Task: estimate the DFT (r2SCAN) result for Y6GaP2S3 (C2/m).
Answer: states at the Fermi level per eV per atom of its element (Y 4d) 0.37, states at the Fermi level per eV per atom of its element (Ga 4s) 0.003, states at the Fermi level per eV per atom of its element (Ga 4p) 0.36, states at the Fermi level per eV per atom of its element (P 3p) 0.064 and states at the Fermi level per eV per atom of its element (S 3p) 0.052

Q: What does DFT (r2SCAN) give for LiSmGe (P-62m)?
A: The states at the Fermi level per eV per atom of its element (Sm 5d) is 0.037, the states at the Fermi level per eV per atom of its element (Ge 4s) is 0.00 and the states at the Fermi level per eV per atom of its element (Ge 4p) is 0.046.